Computed values

Task: estimate the r2SCAN+rVV10 result for WC-type ZrTe.
Answer: magnetic moment per atom 0.00 μ_B/atom

Task: estimate the r²SCAN result for NiScB4 (space group I4/mmm).
Answer: magnetic moment per atom 0.00 μ_B/atom

Task: estimate the r2SCAN+rVV10 result for SbB3Se6 (space group P-1).
Answer: magnetic moment per atom 0.00 μ_B/atom

Q: What does r²SCAN give for B6TeO12 (space group R-3)?
A: The magnetic moment per atom is 0.00 μ_B/atom.